DFT results

HfO<sub>2</sub> (polar orthorhombic, No. 29) doped with Y and Ta on 3.12% and 3.12% of the cation sites respectively, zero pressure, single Hf<sub>30</sub>YTaO<sub>64</sub> SQS realization, uniform (no nucleation or domain walls) switching via Pbcm with through-plane O displacement past the cations
functional: r2SCAN+rVV10
remark: not checked against measurements
switching barrier: 164.6 meV per formula unit
energy of the reversed state relative to the start, with the dopants left in place: 0.2 meV per formula unit
spontaneous polarization (half the charge switched along c): 68.0 μC/cm²

*CH<sub>2</sub>CH<sub>2</sub>OH + *O → *CHCH<sub>2</sub>OH + *OH on Ru(0001)
functional: rev-vdW-DF2
C-H distance in the transition state (breaking bond): 1.56 Å
H-O distance in the transition state (forming bond): 1.27 Å
magnitude of the transition state's imaginary frequency (rigid slab): 1523 cm-1
net Bader charge on the adsorbate in the transition state: -0.98 e
zero-point correction to the forward barrier: -0.15 eV

single Bi atom on free-standing monolayer 1H-WSe<sub>2</sub> with a V_WSe3 vacancy complex (one W and three neighbouring Se, cut from the upper face)
functional: r2SCAN+rVV10
remark: this method missed its lab check
binding energy (at its deepest site, against the free atom, positive if bound): 2.41 eV
energy relative to the free atom (at the transition state for passing through): -0.96 eV
energy relative to bulk Bi (at its deepest site): 0.13 eV
energy relative to bulk Bi (at the transition state for passing through): 1.59 eV
energy relative to an adatom on the pristine sheet (at its deepest site): -2.12 eV
energy relative to an adatom on the pristine sheet (at the transition state for passing through): -0.67 eV

amorphous Ta<sub>2</sub>O<sub>5</sub> with 4.7 OH/nm², reaction O-H* + Ru(EtCp)2 → O-Ru(EtCp)* + EtCpH (Ru(EtCp)2 = bis(ethylcyclopentadienyl)ruthenium) at a full inhibitor layer of butylphosphonic acid (bound by BuPO3H2 + OH* → PC4H10O3* + H2O; 4.7 per nm²), less one molecule per cell,, 1.27 nm² of surface per supercell
functional: rev-vdW-DF2//r2SCAN+rVV10
remark: not checked against measurements; one patch of a glass that a learned potential made; the reference layer relaxed to a lower form; the separated products may be too high; the slab has a lower form
reaction energy (from the separated reactants to the separated products): 1.90 eV

the gas-phase dissociative electron attachment e⁻ + H2O → OH⁻ + H
functional: PBE0-D3(BJ)//ωB97X-D3(BJ)
remark: not checked against measurements
thermochemical threshold energy at 0 K: 3.29 eV

O<sub>3</sub> on Ge(100)(2×1) with a single OH and a single H on each dimer, the OH groups aligned on one side of the row, intact molecule, surface coverage 0.78 nm^-2
functional: r2SCAN+rVV10
remark: at best metastable, as a reacted form is lower in r2SCAN+rVV10; a bond of the surface opens
shortest bond from adsorbate O to surface Ge: 1.84 Å
shortest hydrogen bond (O-H···O, from the surface's H to the acceptor): 2.06 Å
largest change in O-O bond length on adsorption: 0.217 Å

addition of one C<sub>6</sub>H<sub>12</sub>NO<sub>4</sub>⁻ ligand to [Cu(H<sub>2</sub>O)<sub>4</sub>]⁺ in water to form neutral [Cu(C<sub>6</sub>H<sub>12</sub>NO<sub>4</sub>)(H<sub>2</sub>O)] with loss of 3 H<sub>2</sub>O, ligand, in any protonation state: bicinate
functional: r2SCAN-D4/SMD//B3LYP-D4 with no outer waters
remark: the same calculation in ωB97M-V/SMD missed its lab check; the method's mean absolute error on like measurements is 8.8 log units
log10 of the binding constant at 25 °C: 12.0

Mo(110)-(2×1) with 0.5 ML of O in threefold hollow sites, C atom (in C9H17N2Zr; bonded to 3 H and N; one of 4 alike) of reacted ZrCp(NMe2)3 (split into C9H17N2Zr (on Mo and O) and C2H6N (on Mo)), surface concentration Γ = 0.89 nm⁻²
functional: RPBE ΔSCF on r2SCAN+rVV10 geometries
remark: not checked against measurements; other products may be lower
core-level C 1s binding-energy shift (relative to C bonded to 3 H and N in gaseous ZrCp(NMe2)3, after adding the adsorbate-free surface's work function): -0.79 eV

amorphous Al<sub>2</sub>O<sub>3</sub> with 7.2 OH/nm², Mo(CO)6 adsorbed on a full inhibitor layer of benzenethiol (bound by PhSH + OH* → C6H5S* + H2O; 2.7 per nm²), 1.11 nm² of surface per supercell
functional: transition-state theory on HSE06-D3(BJ)//r2SCAN+rVV10
remark: not checked against measurements; one patch of a glass that a learned potential made; the slab has a lower form; with estimated vibrations
Arrhenius activation energy of molecular desorption (250 °C): 0.85 eV
log10 of the rate constant of molecular desorption in s⁻¹ (150 °C): 6.3
log10 of the rate constant of molecular desorption in s⁻¹ (250 °C): 8.2
log10 of the rate constant of molecular desorption in s⁻¹ (350 °C): 9.5

amorphous Si3N4 with 4.3 NH2 and 4.3 NH per nm², etch step (*N)3SiF + HF(g) → (*N)2SiF2 + *NH (HF breaking the Si-N back bond), at the Si that starts bonded to F at 1.60, N at 1.73, N at 1.76 and N at 1.78 Å, whose 1.78 Å bond breaks, 1.16 nm² cell
functional: transition-state theory on RPBE//r2SCAN+rVV10
remark: r2SCAN+rVV10 missed its lab check on barriers; its edge-sharing tetrahedra may be unusually reactive; one patch of a glass that a learned potential made; one site of one small amorphous model; the surface is metastable, as it has a lower form
log10 of the rate of crossing the barrier in s⁻¹ (from the gas at 1 Torr, per free site, 250 °C): -6.3
log10 of the rate of crossing the barrier in s⁻¹ (from the gas at 1 Torr, per free site, 600 °C): -2.8
log10 of the rate constant of crossing the barrier in s⁻¹ (from the adsorbed state, 25 °C): -9.5
log10 of the rate constant of crossing the barrier in s⁻¹ (from the adsorbed state, 250 °C): -0.2
log10 of the rate constant of crossing the barrier in s⁻¹ (from the adsorbed state, 600 °C): 4.8

Re on Mo's site beside a vacancy of Te in free-standing monolayer 2H-MoTe2
functional: r2SCAN+rVV10
remark: not checked against measurements
binding energy (positive if they attract) (between neutral defects): 0.46 eV

the reaction O2* → 2 O* on Si-terminated tetragonal MoSi2(112) precovered with 7.3 O per nm², 1.24 nm² cell
functional: harmonic transition-state theory on optB88-vdW//rev-vdW-DF2
remark: the same calculation in rev-vdW-DF2 missed its lab check on clean surfaces' barriers; the layer has a lower arrangement that the search missed; the surface itself rearranges; counts from the reactant's rearranged layer; the top may be too high, as its layer is in a higher form than the reactant's; may include a further rebuilding of the surface; any barrier to entering the layer is left out
log10 of the reaction probability per collision from the gas (300 °C, if the layer doesn't block it): 0.0

H-passivated Al<sub>0.25</sub>Ga<sub>0.75</sub>N(0001), reaction H* + H* → H2(g) (recombinative desorption) at two neighbouring top atoms (Ga-H and Ga-H), three out of four top-layer atoms carry H, 1.04 nm² simulation cell
functional: rev-vdW-DF2//r2SCAN+rVV10
remark: not checked against measurements; one random arrangement of the alloy
reaction energy (to the separated products): 2.23 eV
reaction energy (to the adsorbed products, before desorption): 2.05 eV
desorption energy of the gaseous product: 0.18 eV

splitting of surface-bound MoCl<sub>5</sub> into surface-bound MoCl<sub>4</sub> and one chlorine adatom on the (001) face of beta-Mo<sub>2</sub>N terminated by molybdenum and nitrogen
functional: harmonic transition-state theory on r2SCAN+rVV10//rev-vdW-DF2
remark: the same calculation in rev-vdW-DF2 missed its lab check on barriers; may include the slab's own magnetism; it probably has a faster way to split
log10 of the forward rate constant in s⁻¹ (200 °C): 9.4
log10 of the forward rate constant in s⁻¹ (300 °C): 10.0
log10 of the forward rate constant in s⁻¹ (400 °C): 10.4
log10 of the backward rate constant in s⁻¹ (300 °C, per site at unit coverages): -0.5
log10 of the reaction probability per collision from the gas (300 °C): 0.0

CoSi<sub>2</sub> (space group Fm-3m, No. 225), free-standing 0.92 nm thick (111) film, 9 atomic planes, both surfaces ending in Si 0.77 Å above the adjacent Co plane as cut
functional: r²SCAN
remark: this method missed its lab check on elements' work functions
work function: 5.35 eV

lone copper adatom at a B step on Cu(111) whose edge has aluminum in every second site
functional: RPBE
remark: the same calculation in r2SCAN+rVV10 missed its lab check on barriers; the added element's arrangement is assumed
hopping barrier on the upper terrace: 0.066 eV
hopping barrier along the step's foot: 0.331 eV
barrier for descending the step by a hop, from its upper edge: 0.317 eV
Ehrlich-Schwoebel barrier by a hop (descent saddle less terrace saddle): 0.187 eV
barrier for descending the step by exchange, from its upper edge: 0.144 eV
Ehrlich-Schwoebel barrier by exchange (descent saddle less terrace saddle): 0.014 eV

amorphous InGaZnO_x (In/Ga/Zn molar ratio 2/2/1), O atom (bonded to 2 Ga and 1 Zn at 1.80 to 1.96 Å), quenched sample no. 2, free of defects
functional: LAK on r2SCAN geometries
remark: such values missed their lab check; a learned potential made the glass
quadrupole coupling C_Q of ¹⁷O: 5.35 MHz

isolated neutral V–I atom pair, lowest unrestricted SCF solution located
functional: scalar-relativistic PBE0
remark: unlike r2SCAN's
net number of unpaired spins (0.3 Å apart): 2
net number of unpaired spins (0.35 Å apart): 2

Ta-N scission by HF at an oxidized Ta nitride surface (aqueous, cluster model TaO(OH)<sub>2</sub>-NHTaO(OH)<sub>2</sub>), 3 additional explicit water molecules, 1 M etchant, pathway in which the metal first binds the incoming group
functional: LC-ωPBE-D3(BJ)/SMD//B3LYP-D4
remark: this method missed its lab check; includes the metal's uptake of water; the metal may hold too few waters; forms with a further bridge, which can be much lower, were left out
Gibbs energy of the reactant complex relative to the separated reactants (25 °C): -97.4 kJ/mol
Gibbs energy of the first transition state relative to the separated reactants (Ta-F forms and H transfer, 25 °C): 26.7 kJ/mol
Gibbs energy of the intermediate relative to the separated reactants (with the bond whole and a new group other than water on the metal, 25 °C): -84.2 kJ/mol
Gibbs energy of the second transition state relative to the separated reactants (Ta-N breaks, 25 °C): 57.1 kJ/mol
Gibbs energy of the product complex relative to the separated reactants (25 °C): -194.6 kJ/mol

the gas-phase dissociation OCH2CF3⁻ → CF3CH2 + O⁻, parent molecule: 2,2,2-trifluoroethoxyl radical
functional: ωB97M-V//ωB97X-D3(BJ)
remark: not checked against measurements
dissociation energy at 0 K: 4.94 eV

3C-SiC (space group F-43m), Mg on C's site, charge +4, Mg relaxed off the site, like an interstitial beside a vacancy
functional: r²SCAN
distance from Mg to C (the 3 nearest C among the neighbors of Mg and of its starting site): 2.12 Å
stretching force constant between Mg and C (the 3 nearest C among the neighbors of Mg and of its starting site): 5.4 eV/Å²
distance from Mg to Si (the 3 nearest Si among the neighbors of Mg and of its starting site): 2.38 Å
stretching force constant between Mg and Si (the 3 nearest Si among the neighbors of Mg and of its starting site): 8.4 eV/Å²
distance from Mg to Si (the 4th nearest Si among the neighbors of Mg and of its starting site): 3.31 Å
stretching force constant between Mg and Si (the 4th nearest Si among the neighbors of Mg and of its starting site): 0.0 eV/Å²

HF<sub>2</sub>⁻ attack on an In(OH)<sub>2</sub>(H<sub>2</sub>O)-PH<sub>2</sub> cluster representing InP with In–P bond rupture in aqueous medium, 3 additional explicit water molecules, 1 M etchant, pathway in which the metal first binds the incoming group
functional: r2SCAN-D4/SMD//B3LYP-D4
remark: this method missed its lab check; includes the metal's uptake of water; the metal may hold too few waters
Gibbs energy of the reactant complex relative to the separated reactants (25 °C): -30.3 kJ/mol
Gibbs energy of the first transition state relative to the separated reactants (In-F forms, 25 °C): -6.7 kJ/mol
Gibbs energy of the first intermediate relative to the separated reactants (with the bond whole and a new group other than water on the metal, 25 °C): -42.3 kJ/mol
Gibbs energy of the second transition state relative to the separated reactants (H transfer, 25 °C): 24.7 kJ/mol
Gibbs energy of the second intermediate relative to the separated reactants (with the bond whole and a new group other than water on the metal, 25 °C): -5.5 kJ/mol
Gibbs energy of the third transition state relative to the separated reactants (In-P breaks, 25 °C): 5.2 kJ/mol

one Cu atom on free-standing monolayer 1H-MoTe2 with one Te vacancy in the upper face, where it lands from below
functional: r2SCAN+rVV10
Bader charge of Cu: 0.22 e
Hirshfeld moment of Cu: 0.01 μB
net spin moment: 1 μB
shortest Cu-Te distance: 2.44 Å
shortest Cu-Mo distance: 2.77 Å

a bilayer of α-In2Se3 (fourfold side up) on α-In2Se3 (fourfold side down) sliding from AbBcA BaCcB to AbBcA CbAaC stacking, at -1% biaxial strain, sites lettered from the bottom, anions in capitals
functional: r2SCAN+rVV10
remark: not checked against measurements; a layer's own planes slip at some shifts, so it may keep its form only by symmetry
lattice constant (fixed at the lone layer's with this strain): 3.987 Å
change in the electrostatic potential step (vacuum above minus below): -33.6 mV
switchable 2D polarization (half the magnitude of the change in the vertical dipole per area): 0.149 pC/m
interlayer binding energy: 16.21 meV/Å²
peak interlayer shear stress: 322 MPa

bare m-HfO<sub>2</sub>(001) surface, ordered monolayer of the phosphonic acid C2H7O3P (R-PO(OH)2 → RPO3H* + H*, R = ethyl, H* on a surface anion), surface density 3.79 molecules per nm², 1 in each cell
functional: rev-vdW-DF2
remark: not checked against measurements
reaction energy per molecule (from the uncoated surface and the gas, negative if favourable): -3.52 eV
reaction energy per area (from the uncoated surface and the gas, negative if favourable): -13.3 eV/nm²

ZrSi2 (space group Cmcm), P on Si's site, the 4c Si site whose nearest neighbor is Si at 2.60 Å
functional: r²SCAN
relaxation volume (216-site supercell): 0.1 Å³
distance from the defect atom to the nearest Si atom: 2.64 Å
Bader charge of the P defect atom: -1.06 e

α-GeSe (space group Pnma, No. 62), Cr interstitial
functional: HSE06
remark: a lower state may be missing; unreliable, as a larger cell changes the relaxation energy greatly; this method missed its lab check on levels
relaxation energy (electron capture at charge +2): 0.29 eV
mean phonon energy (electron capture at charge +2): 16 meV

acetic acid adsorbed on bare bixbyite In2O3(111), coverage 0.56 per nm², reacted: split into C2H3O2 (on In) and H (on O), 1 O-H bond opened
functional: r2SCAN+rVV10
remark: other products may be lower
reactive adsorption energy from the gas (negative if exothermic): -2.74 eV

zinc-blende GeSi, Ca-on-Si substitution
functional: HSE06
remark: not converged with the cell's size; a charge may not be stable
transition level above valence band (0/-1): 0.47 eV
transition level below conduction band (0/-1): 0.62 eV

gaseous GeCl2(OiPr), name: dichloro(isopropoxo)germanium
functional: ωB97M-V without VV10//ωB97X-D3(BJ)
dipole moment: 2.70 D

gaseous P(NH2), name: amidophosphorus
functional: ωB97X-D3(BJ)
remark: a ground state's spin is unsure
harmonic wavenumber (mode 1 of 6 in ascending order): 316 cm-1
harmonic wavenumber (mode 2 of 6 in ascending order): 839 cm-1
harmonic wavenumber (mode 3 of 6 in ascending order): 876 cm-1
harmonic wavenumber (mode 4 of 6 in ascending order): 1582 cm-1
harmonic wavenumber (mode 5 of 6 in ascending order): 3580 cm-1
harmonic wavenumber (mode 6 of 6 in ascending order): 3680 cm-1

clean (100) facet of the cubic polymorph of TaN (distorted structure), surface Ta atom (bonded to 5 N, and to O of the adsorbate; 0.6 Å below the adsorbate-free surface's top heavy atom) beside intact adsorbed EtOH, surface concentration Γ = 0.65 nm⁻²
functional: r2SCAN+rVV10
remark: the thin slab distorts; the surface is metastable, as it has a lower form
shortest bond length Ta-N: 2.21 Å
longest bond length Ta-N: 2.29 Å
bond length Ta-O (to the adsorbate): 2.22 Å